DFT results

amorphous InGaZnO4 of low density (5.53 g/cm³), Zn atom (bonded to 4 O; 3.83 Å from the defect) at interstitial H (charge -1; as H on metal; nearest metals Ga at 1.7 Å, Ga at 2.0 Å, Zn at 2.9 Å, Ga at 2.9 Å and Ga at 3.4 Å); HSE06 on r2SCAN geometries (remark: such values missed their lab check; a learned potential made the glass; usually not the lowest form at this charge; includes a lasting rearrangement of the glass); ⁶⁷Zn C_Q -20.6 MHz